DFT results

At the optB88-vdW//r2SCAN+rVV10 level, the reaction SiMe3(NMe2) → SiMe3* + NMe2* (SiMe3(NMe2) = (dimethylamino)trimethylsilane) on clean NiSi(010) (Pnma setting, b the shortest axis) (cell footprint 1.13 nm²) (remark: not checked against measurements; the slab has a lower form) shows a reaction energy (from the separated reactants to the adsorbed products) of -1.17 eV.
At the r2SCAN+rVV10 level, the reaction Nb-O + H2O → Nb-OH + H-O of one molecule with one Nb-O bond in Nb2O5 glass (saddle-point geometry for one typical bond, originally r(Nb–O) = 2 Å, θ(Nb–O–Nb) = 163°, CN(attacked Nb) = 6 O, CN(leaving O) = 2 Nb) (remark: a learned potential made the glass; other bonds change too; the attacked bond doesn't fully break) shows a distance from the attacked Nb to the leaving O of 2.17 Å, a distance from the attacked Nb to the molecule's O of 2.60 Å, a distance from the molecule's O to the transferred H of 1.41 Å and a distance from the leaving O to the transferred H of 1.05 Å.
According to ωB97M-V//ωB97X-D3(BJ), the gas-phase dissociation Si(OH)3(OMe) → Si(OH)2(OMe) + OH (remark: not checked against measurements) has a bond dissociation energy at 0 K of 5.92 eV.
According to r2SCAN meta-GGA, Au on Si's site next to Te on Si's site in diamond cubic Si (Fd-3m) (net spin 1 μB at charge 0 and 0 μB at charge -1) (remark: the carrier changes its orbital on the way; such barriers missed their lab check, and real ones can be far lower) has a classical capture barrier from the configuration-coordinate curves (electron capture at charge 0) of 0.01 eV, a Marcus capture barrier (electron capture at charge 0) of 0.01 eV and a Marcus capture barrier (hole capture at charge -1) of 0.82 eV.
According to PBE0-D3(BJ)//ωB97X-D3(BJ), the CF3CF2C(O)C(CF3)2⁻ + F dissociation channel of electron attachment to an isolated C6F12O molecule (parent molecule: perfluoro(2-methyl-3-pentanone)) (remark: not checked against measurements) has a thermochemical threshold energy at 0 K of 0.16 eV.
According to DD-r2SCAN, N at the O position in monoclinic hafnium oxide (P2_1/c, #14) (on O bonded to 3 Hf at 2.08 Å on average, magnetization 1 μB per cell at charge +4 and 0 μB per cell at charge +3, not the lowest-energy form at charge +4) (remark: it has rearranged away from the named sites; one charge is never the lowest (negative U); the host also self-traps holes; such barriers missed their lab check, and real ones can be far lower) has a Marcus capture barrier (hole capture at charge +3) of 0.01 eV.
According to HSE06 on r2SCAN geometries, a Ga atom (bonded to 4 O; 3.48 Å from the defect) at interstitial H (charge +1; as a hydroxyl; nearest metals In at 2.7 Å, Ga at 2.7 Å, In at 2.8 Å, In at 2.8 Å and Ga at 3.2 Å) in amorphous InGaZnO_x (In/Ga/Zn molar ratio 4/2/3) (remark: such values missed their lab check; a learned potential made the glass) has a quadrupole coupling C_Q of ⁷¹Ga of 15.1 MHz.
At the HISS level, substitutional F at the O site in amorphous Ga2O3 (on a threefold O site with Ga neighbors at 1.84, 1.84 and 1.91 Å in the pristine host, Fermi energy at the conduction band edge, with respect to ½F2 and ½O2) (remark: a learned potential made the glass; not checked against measurements; one site in one model; may include the glass's own relaxation) shows a formation energy (charge +1) of 1.75 eV.